Calculated properties

## ZnGeHfSnO6 (space group R3, rhombohedral)
r2SCAN0 results
calculated energy band gap: 4.09 eV

## ordered Hf0.5Zr0.5Se2 (space group C2/m, monoclinic), 2D sheet, 4-layer stack
HSE results
calculated energy band gap: 0.89 eV